crystal, symmetry, functional, Mn⁴⁺ ²E emission energy (r2SCAN+U) [eV]
monoclinic AlNbO4, -, "r2SCAN+U, scaled to measurement", 1.85
ScAlO3, R3m, "r2SCAN+U, scaled to measurement", 1.92